DFT results

Calculations on N2 adsorbed on Ru(0001) precovered with 4.9 C2H5 per nm² (1.02 nm² cell) with r2SCAN+rVV10//rev-vdW-DF2 (remark: the same calculation in rev-vdW-DF2 missed its lab check on clean surfaces; the layer has a lower arrangement that the search missed; the search may have missed a lower arrangement of the layer) yield an E_ads (negative if bound) of -0.92 eV and an E_ads − E_ads(clean surface), positive if weaker of -0.08 eV.